When [Sc(HO2)(OH)(H2O)4]⁺ in aqueous solution (distorted pentagonal bipyramidal, singlet, ligand bound by 1 O and 1 OH, protonated at coordinated O; ligand, in any protonation state: peroxide) is calculated with ωB97M-V/SMD//B3LYP-D4 with no outer waters, the ligand O–Sc Wiberg bond order is 0.55, the Wiberg bond order from Sc to the ligand's OH is 0.28, the Sc–hydroxido Wiberg BO is 0.80, the min. Sc–O(aqua) Wiberg bond order (WBO) is 0.27 and the highest WBI among the Sc–H2O bonds is 0.31.